Computed values

| Compound | Symmetry | System | Method | Remark | Eigenvalue of A(³¹P) closest to zero [MHz] | Median-magnitude eigenvalue of A(³¹P) [MHz] | ³¹P HFC Azz (principal value of largest magnitude) [MHz] |
|---|---|---|---|---|---|---|---|
| zinc-blende GaP | F-43m | Cd on Ga's site next to Zn on Ga's site, charge -1, spin 1/2, about Cs symmetry, nucleus: P with 4 Ga at 2.36 to 2.37 Å, 7.55 Å from the atom with the most spin | HSE | the isotropic part lacks core polarization | 1.18 | 1.64 | 34.7 |